- reactant complex (RC) for Ga(CH3)3 + CH3CH(CH3)OH → Ga(CH3CH(CH3)O)(CH3)2 + CH4 (protolysis, gas phase), multiplicity: singlet: r2SCAN-D4//ωB97X-D3(BJ) (remark: not checked against measurements) enthalpy minus the summed enthalpies of the isolated reactants, all at 298 K -58.1 kJ mol⁻¹